Calculated properties

## trigonal Ti2CuAl3 [P3m1]
HSE06 results
density of electronic states g(E) within roughly 0.2 eV on either side of the Fermi level: 0.392 states/eV per atom

## rhombohedral Mg3Au3Ge [R-3m]
LDA (VWN) results
density of electronic states g(E) within roughly 0.2 eV on either side of the Fermi level: 0.342 states/eV per atom

## AuCu6Zn [P4/mmm]
LDA (VWN) results
density of electronic states g(E) within roughly 0.2 eV on either side of the Fermi level: 0.266 states/eV per atom

## orthorhombic Mo2N [Pmmn]
HSE06 results
density of electronic states g(E) within roughly 0.2 eV on either side of the Fermi level: 0.272 states/eV per atom

## Co2HfSi2 [I4/mmm], +0.75% biaxial strain in the (100) plane
PBEsol results
density of electronic states g(E) within roughly 0.2 eV on either side of the Fermi level: 0.500 states/eV per atom
energy difference ΔE with respect to the unstrained lattice: 1.564 meV atom⁻¹
⟨σ∥⟩ (tension positive): 2.643 GPa

## orthorhombic Y2IrSi [Amm2], ε_[001] = -2%, uniaxial
HSE06 results
density of electronic states g(E) within roughly 0.2 eV on either side of the Fermi level: 0.497 states/eV per atom
mean Fermi velocity ⟨vF⟩: 3.866 10⁵ m/s
energy difference ΔE with respect to the unstrained lattice: 2.338 meV atom⁻¹
uniaxial stress (tension positive): -1.634 GPa

## trigonal In2Ga2NSb3 [P3m1], keeping the In2Al2NSb3 lattice
PBEsol results
density of electronic states g(E) within roughly 0.2 eV on either side of the Fermi level: 0.196 states/eV per atom

## orthorhombic MoRu3 [Pmmn]
PBEsol results
density of electronic states g(E) within roughly 0.2 eV on either side of the Fermi level: 0.962 states/eV per atom
total energy with respect to the P63/mmc structure: 18.12 meV atom⁻¹